According to DFT-LDA, orthorhombic CsRbCaBrI₃ in Imm2 (remark: without LO-TO splitting) has a top optical phonon of 248 cm-1.
At the r2SCAN meta-GGA level, rhombohedral Hf₃C₂ in R3̄m shows a volume of 14.9 Å³/atom.
According to v2-sregTM, rhombohedral W₄Pt in R3̄m has a calculated band gap of 0.00 eV.
According to WC, tetragonal CsLiZnO₂ in I4̄m2 has an energy of formation of -1.54 eV/atom.